| Formula | System | Functional | Remark | Result |
|---|---|---|---|---|
| hydrogenated amorphous silicon carbide (a-SiC:H, 42 at.% H, Si40C44H60 cell) | reaction Si-H + HBr → Si-Br + H2 of one molecule with one Si-H bond, for one typical Si–H bond of length 1.49 Å, with Si bound to 2 H and 2 C and the departing H bound to 1 Si | transition-state theory on r²SCAN+rVV10 | not checked against measurements; the glass is a bond-switching model; no tunnelling or back reaction | log10 of the prefactor in s⁻¹ (including the zero-point term, 900 °C) 13.0 |
| hydrogenated amorphous silicon, with 10% H (modelled as H12Si108) | reaction Si-H + NH3 → Si-NH2 + H2 of one molecule with one Si-H bond, at one 1.51 Å bond picked for a low product, with the attacked Si bonded to 1 H and 3 Si, and the leaving H to 1 Si | transition-state theory on r²SCAN+rVV10 | not checked against measurements; a learned potential made the glass; the highest of 2 saddles; no tunnelling or back reaction | log10 of the prefactor in s⁻¹ (including the zero-point term, 25 °C) 14.0; log10 of the rate constant in s⁻¹ (once the molecule is beside the bond, 400 °C) 6.6; log10 of the prefactor in s⁻¹ (including the zero-point term, 400 °C) 12.5; log10 of the rate constant in s⁻¹ (once the molecule is beside the bond, 900 °C) 8.7; log10 of the prefactor in s⁻¹ (including the zero-point term, 900 °C) 12.0 |
| amorphous Na2Si2O5 network | reaction Na-O + H2 → Na-H + H-O of one molecule with one Na-O bond, attack at Na in 5-fold O coordination, breaking a typical 2.24 Å bond to O, which has 1 Si and 3 Na nearest neighbors and bond angles of 86°, 116° and 120° with that bond | transition-state theory on r²SCAN+rVV10 | not checked against measurements; a learned potential made the glass; other bonds change too; rough, as the saddle's unstable mode wasn't resolved; the attacked bond doesn't fully break; no tunnelling or back reaction | log10 of the prefactor in s⁻¹ (including the zero-point term, 25 °C) 12.2; log10 of the prefactor in s⁻¹ (including the zero-point term, 400 °C) 11.6; log10 of the prefactor in s⁻¹ (including the zero-point term, 900 °C) 11.4 |
| amorphous As2Se3 network | reaction As-As + HCl → As-Cl + H-As of one molecule with one As-As bond, at a single 2.55 Å bond chosen to give a low transition state, with the attacked As bonded to 2 Se and 1 As and the departing As bonded to 1 Se and 2 As at 85° and 101° to the bond | transition-state theory on r²SCAN+rVV10 | not checked against measurements; a learned potential made the glass; the highest of 2 saddles; a higher saddle may lie on the way; no tunnelling or back reaction | log10 of the prefactor in s⁻¹ (including the zero-point term, 25 °C) 12.4; log10 of the rate constant in s⁻¹ (once the molecule is beside the bond, 400 °C) 4.9; log10 of the rate per bond in s⁻¹ (in equilibrium with the gas at 1 bar, 400 °C) 1.3; log10 of the prefactor in s⁻¹ (including the zero-point term, 400 °C) 12.4; log10 of the rate constant in s⁻¹ (once the molecule is beside the bond, 900 °C) 8.1; log10 of the rate per bond in s⁻¹ (in equilibrium with the gas at 1 bar, 900 °C) 3.2 |